First-principles data

1. Si dangling bond back-bonded to three O atoms near the interface of SiO$_{2}$ on Si$_{0.5}$Ge$_{0.5}$(001) strained to Si, 3.6 Å into the amorphous SiO2 from interface 2, total charge 0, reaction: Si-H + HF → Si-F + H2: r²SCAN+rVV10 (remark: one path at one site in one model; the reactants have a lower arrangement; not checked against measurements) E$_{IS}$ − [E(neutral passivated site) + E(HF, gas)] -0.17 eV
2. Si dangling bond backed by two O and one Si near the SiO$_{2}$/Si(111) interface, 1.4 Å into the amorphous SiO2 from interface 1, total charge 0, reaction: Si-H + HF → Si-F + H2: HSE (remark: one path at one site in one model; an end point may not be fully relaxed; not checked against measurements) E$_{IS}$ − [E(neutral passivated site) + E(HF, gas)] 0.05 eV, saddle-point energy measured from the neutral passivated site and a gas-phase HF molecule at infinite separation 1.11 eV, E(separated products) − E(separated reactants) -1.30 eV